Q: What does LDA give for CuGa$_{3}$AsPTe$_{2}$ (I2$_{1}$2$_{1}$2$_{1}$, #24) (remark: doubtful: it includes the strain energy of another functional's geometry)?
A: The enthalpy of mixing ΔH$_{mix}$ from the P-4m2 end members CuGa$_{3}$As$_{2}$Te$_{2}$ and CuGa$_{3}$P$_{2}$Te$_{2}$ is 1.158 meV atom⁻¹.

Q: What does HSE06 give for Cu2Ga6AsP3Te4 (Fmm2)?
A: The enthalpy of mixing ΔH$_{mix}$ from the P-4m2 end members CuGa$_{3}$As$_{2}$Te$_{2}$ and CuGa$_{3}$P$_{2}$Te$_{2}$ is 0.909 meV atom⁻¹.